First-principles data

Calculations on H interstitial defect in amorphous InGaZnO₄, cooling rate = 270 K/ps (charge +1, as a hydroxyl whose O is bonded to Ga at 1.87 Å, In at 2.14 Å, with the next O 1.56 Å from H) with r²SCAN (remark: a learned potential made the glass; this method's wavenumbers just missed their lab check) yield a calculated harmonic O-H stretch frequency of 2636 cm-1, a bond length d(O-H) of 1.021 Å and a Bader charge of H of 0.64 e.